FeCoNi2 (space group Pmmm), (110) surface, 4.0 Å film by PET-OMat-S (machine-learned potential) -> surface energy σ 2.1 J m⁻²
Mo (111) surface, 6.3-Å-thick slab by PBEsol -> surface energy σ 3.5 J m⁻²; vs experimental value: Mo (bcc, Im-3m): mean surface energy 2.2 J/m²
fluorite-type Al2Cu (110) surface, 4.0-Å-thick slab by SevenNet-l3i5 (machine-learned potential) -> surface energy σ 1.3 J m⁻²
CoAuSi2 (space group Pmc21), (010) surface, 6.0 Å film by PBE -> surface energy σ 1.3 J m⁻²
TiNbO4 (space group I-4m2), (100) surface, 7.9 Å film by PET-OMat-S (machine-learned potential) -> surface energy σ 0.6 J m⁻²
NaPtInPb intermetallic (space group F-43m), (110) face, 4.9-Å-thick slab by PBE (remark: doubtful: it includes the strain energy of another functional's geometry) -> surface energy σ 0.3 J m⁻²
hcp La (10-10) surface, 12.7-Å-thick slab by PET-OMat-S (machine-learned potential) -> surface energy σ 0.6 J m⁻²
ordered AlP0.2As0.8 (11-20) surface (space group R3m), 6.0-Å-thick slab by PBE -> surface energy σ 0.8 J m⁻²
AgAl intermetallic (space group I41/amd), (001) face, 12.5-Å-thick slab by EAM (force field) -> surface energy σ 1.0 J m⁻²
ordered Zr0.25Ti0.75N (010) surface (space group C2/m), 7.6-Å-thick slab by PET-OMat-S (machine-learned potential) -> surface energy σ 2.5 J m⁻²
ordered PdGe0.5Si0.5 (100) surface (space group Pmn21), 7.0-Å-thick slab by PBE (remark: doubtful: it includes the strain energy of another functional's geometry) -> surface energy σ 1.3 J m⁻²
rutile GeO2 (space group P42/mnm), (100) surface, 4.5 Å film by PBE+D3(BJ) (remark: doubtful: it includes the strain energy of another functional's geometry) -> surface energy σ 1.1 J m⁻²
Pt4Pd intermetallic (space group C2/m), (100) face, 4.0-Å-thick slab by EAM (force field) -> surface energy σ 2.4 J m⁻²
Mg2SnSiN4 (100) surface (space group I-4), 7.1-Å-thick slab by PET-OMat-S (machine-learned potential) -> surface energy σ 2.6 J m⁻²
rock salt SnSe (110) surface (space group Fm-3m), 18.9-Å-thick slab by PBE (remark: doubtful: it includes the strain energy of another functional's geometry) -> surface energy σ 0.3 J m⁻²
NiAg intermetallic (space group R-3m), (10-10) face, 5.4-Å-thick slab by PBEsol -> surface energy σ 1.5 J m⁻²